o-hafnia (Pca21, No. 29), Mg_Hf-Mg_Hf complex, charge -1, spin 1/2, about C1 symmetry, nucleus: O with 1 O at 1.33 Å, 2 Mg at 2.25 to 2.30 Å and 1 Hf at 2.50 Å, 1.33 Å from the atom with the most spin / DD-PBE0 on HSE06 geometries (remark: this charge is never the stable one; the electron may be partly the host's own; the sign means little, as η is near 1) / quadrupole coupling eQVzz/h of ¹⁷O: 16.0 MHz